{"formula": "monoclinic Ca5SeSrTe5", "sg": "Cm, monoclinic", "xc": "PET-MAD-S 1.6+D3(BJ) (machine-learned potential)", "compression modulus [GPa]": 42}
{"formula": "monoclinic BiIn6Sb2Se3", "sg": "C2/m, monoclinic", "xc": "PET-MAD-S 1.6 (machine-learned potential)", "compression modulus [GPa]": 56}
{"formula": "tetragonal Cu2GeMgTe4", "sg": "I-42m, tetragonal", "xc": "PET-OMAD-S (machine-learned potential)", "compression modulus [GPa]": 49}
{"formula": "trigonal Ba2O2SeTeZn2", "sg": "P3m1, trigonal", "xc": "SevenNet-l3i5 (machine-learned potential)", "compression modulus [GPa]": 45}
{"formula": "monoclinic AsBaCuOSr", "sg": "Pm, monoclinic", "xc": "r²SCAN", "compression modulus [GPa]": 58}
{"formula": "cubic ordered NpAs0.25P0.75", "sg": "Im-3m, cubic", "xc": "PBEsol", "compression modulus [GPa]": 114}
{"formula": "trigonal As2GaIn2Sb", "sg": "P-3m1, trigonal", "xc": "PET-OMat-S (machine-learned potential)", "compression modulus [GPa]": 55}
{"formula": "ZrNb2CrC4", "sg": "R3m", "xc": "PET-OMat-S (machine-learned potential)", "compression modulus [GPa]": 248}